Simulation summary

Ca1 O4 Te1 (space group Pbcn)
functional: r²SCAN
ΔEf: -2.0 eV per atom

orthorhombic Sc2Mo3O12
functional: r²SCAN
atomic volume: 18 A^3/atom

In3 Li3 Pd2 Pt2 Sn1 Ti4 (space group Cm)
functional: HSE06 with spin-orbit coupling
difference between the direct and fundamental band gaps (HSE06+SOC): 0.09 eV
Eg(HSE06) − Eg(HSE06+SOC): 0.00 eV

Ga4 Hf1 Mg3 Ni8 (space group Pm-3m)
functional: a learned potential, quasi-harmonic to first order, on a structure that the potential relaxed and DFT didn't
average linear thermal expansion coefficient at room temperature (machine-learning potential): 14.9 ppm/K
average linear CTE (300–1000 K, MLIP): 15.6 ppm/K
thermodynamic Grüneisen parameter at room temperature computed with a machine-learned interatomic potential: 2.00
MLIP-predicted isochoric thermal pressure coefficient at room temperature: 5.93 MPa/K
a-axis CTE at room temperature (MLIP): 14.9 ppm/K
MLIP-predicted axial thermal expansion coefficient αb at room temperature: 14.9 ppm/K

B12 Ta5 (space group R-3m)
functional: r²SCAN
elastic shear modulus: 250 GPa
Young's modulus (Y): 583 GPa

Ru2Ir2BeSi2 (space group Pnma)
functional: r²SCAN
magnetic moment per atom: 0.0 μB per atom

Pd2 Zn1 (space group I4/mmm)
functional: LDA
elastic shear modulus: 68 GPa
Young's modulus (Y): 182 GPa

Al3 Co1 O6 (space group R3)
functional: r2SCAN+rVV10
atomic volume: 8 A^3/atom

Pr5W10Si10C3 (space group Cmmm)
functional: r2SCAN, with independent particles
thin-film extinction coefficient (k) at λ = 365 nm: 2.45
n_film(365 nm): 3.31

YSc3 (space group Cmcm)
functional: r2SCAN, from the Fermi surface
average Drude plasma frequency: 1.40 eV

ZrRhSn (space group Cm)
functional: r²SCAN
magnetic moment per atom: 0.0 μB per atom

B2 Cr1 O6 Sc1 (space group R-3)
functional: r²SCAN
ΔEf: -2.9 eV per atom

Re4Pt3 (space group P-3m1)
functional: r²SCAN
volumetric mass density: 21.27 g/cm3
energy above the convex hull of competing phases: 223 meV per atom
cohesion energy: 6.74 eV per atom
N(EF): 0.82 per eV per atom

Pb2HfTiO6 (space group R3m)
functional: HSE06, of the electrons alone, at long wavelengths
birefringence Δn: 0.072
refraction index: 2.374

NaNpSbO6 (space group P312), temperature: 300
functional: Boltzmann equation in PET-OMat, on a structure that the potential relaxed and DFT didn't
κC/(κP + κC) at room temperature (phonon BTE, ML potential): 6.00 %
proportion of heat-carrying phonon scattering due to 4-phonon interactions at room temperature (Peierls-Boltzmann equation, machine-learning force field): 9.0 %
Λ50 at room temperature (phonon BTE, MLIP): 20.5 nm
κph(300 K) along a from Boltzmann transport with a machine-learned force field: 6.24 W/(m·K)
phononic thermal conductivity κph parallel to the crystallographic b axis at room temperature from the BTE with a machine learning potential (MLP): 6.24 W/(m·K)
phonon thermal conductivity along the c axis at room temperature from the BTE with an ML potential: 1.05 W/(m·K)

Ca2 Fe2 N3 (space group C2/m)
functional: r²SCAN
percentage of the positive CTE contribution offset by negative-Grüneisen modes at room temperature (r2SCAN): 0.00 %
mean linear thermal expansion coefficient at room temperature within the full quasi-harmonic approximation (r2SCAN): 10.6 ppm/K